When PtNi2 [I4/mmm] (-0.8% [110] uniaxial strain) is calculated with PBE, the V/N is 12.6 Å3/atom.
We ran PET-OMAD-S (machine-learned potential) on Ba3ZrTi2O9 [Cmmm] and found that its V/N is 13.2 Å3/atom.
When L12 trinickel aluminide is calculated with PBEsol, the V/N is 10.9 Å3/atom.
We ran GFN1-xTB (tight binding) on WMoS4 [P-6m2] (-2% [1-100] uniaxial strain) (remark: doubtful: it relaxed to a cell whose proportions differ from the given one's by over 8%) and found that its V/N is 17.1 Å3/atom.
When CsLuC2O6 [C2/c] (-2% [100] uniaxial strain) is calculated with PBEsol, the V/N is 15.0 Å3/atom.
We ran revPBE on Hf4ZnSn [C2/m] (-3% biaxial strain in the (001) plane) and found that its V/N is 20.8 Å3/atom.
When TiPdAlAs [Pmn2_1] is calculated with PET-MAD-S 1.6 (machine-learned potential), the V/N is 17.0 Å3/atom.
When YTi2Si2Sb [P4mm] (at 2 GPa) is calculated with AM05, the V/N is 19.0 Å3/atom.
When ScFe5 [P6/mmm] (pressurized to 4 GPa) is calculated with SevenNet-l3i5 (machine-learned potential), the V/N is 12.9 Å3/atom.
When In4TeSe2S [R3m] (-0.75% biaxial strain in the (0001) plane) is calculated with PBE+D3(BJ), the V/N is 29.6 Å3/atom.
When V4P2O [P-6m2] (pressurized to 10 GPa) is calculated with PET-OMat-S (machine-learned potential), the V/N is 13.4 Å3/atom.
When Ge2STe [Cm] (+1% equibiaxial strain in (001)) is calculated with r2SCAN, the V/N is 25.1 Å3/atom.
We ran PET-MAD-S 1.6 (machine-learned potential) on Na3YBr6 [Fm-3m] (at 2 GPa) and found that its V/N is 31.7 Å3/atom.
We ran PBE on KLiH2Te2 [Pm] (-0.8% [001] uniaxial strain) and found that its V/N is 28.8 Å3/atom.
When Cd3Zn3S4Se2 [P3m1] is calculated with PBE, the V/N is 24.2 Å3/atom.
When GaAl2As3 [P3m1] is calculated with PBEsol, the V/N is 23.0 Å3/atom.